Computed values

Calculations on ordered LaCr2Si1.5Ge0.5C [I4mm] with MACE-MPA-0 (machine-learned potential) (remark: doubtful: the cell and its end members may not have kept one structure) yield a mixing energy relative to LaCr2Si2C and LaCr2Ge2C in the P4/mmm structure of 1.793 meV atom⁻¹.